DFT results

Crystal & Symmetry & Case & Functional & Result \\
\hline
La2Ba2As3 & #166 & - & r²SCAN+rVV10 & formation energy -1.49 eV/atom \\
(001) HfB4O8 surface & #15 & - & r²SCAN & surface energy 0.78 J/m2 \\
Ni3Ga3Al & I41/acd & - & HSE06 & calculated band gap 0.00 eV \\
WTaNa5S8 & #81 & - & r²SCAN & density 3.29 g/cm³; energy above competing phases 26 meV/atom; cohesive energy 4.15 eV/atom \\
(10-1) Ir4LuB4 surface & #13 & - & r²SCAN & adsorption energy of whole CH4 in r2SCAN -0.42 eV \\
CdC2O4 & #14 & - & r²SCAN+rVV10 & shear modulus 29 GPa; Young's modulus 75 GPa \\
Ti2TaOs2Au2 & I4/mmm & - & r²SCAN & net magnetic moment 0.00 μB/atom \\
FeAl2B2 & P4/mbm & (201) surface & RPBE & adsorption energy of H by RPBE -0.25 eV; adsorption energy of OH by RPBE -0.59 eV; adsorption energy of H less that of OH by RPBE 0.33 eV \\
ZrPtCe3O9 & #69 & - & r²SCAN & volume 12.9 Å³/atom \\
Cs2RbCuF6 & Fm-3m & - & r²SCAN+U & density 4.64 g/cm³; energy above competing phases -36 meV/atom \\
(001) Nb2N3 surface & #115 & slab: large & RPBE & adsorption energy of H by RPBE -1.02 eV \\
CoCu2Sr2O2S2 & #139 & - & r²SCAN & magnetisation 0.00 T \\
Hf7PdO16 & #9 & gap: HSE06 & the Bethe-Salpeter equation (on r²SCAN's bands) & binding energy of the lowest singlet exciton by the Bethe-Salpeter equation 1.126 eV; total oscillator strength of the first bright exciton 0.12 per nm³; best-polarised oscillator strength of the first bright exciton 0.4 per nm³; height of the lowest singlet exciton above the lowest triplet 503.4 meV \\
BaLa2Sn2Se & Pmmn & - & r²SCAN+rVV10 & volume 33.2 Å³/atom \\
RbYGeO4 & Pnma & no spin & r²SCAN+rVV10 & formation energy -2.64 eV/atom \\
ATO-type AlPO4 & - & - & HSE06 & calculated least direct gap 7.58 eV \\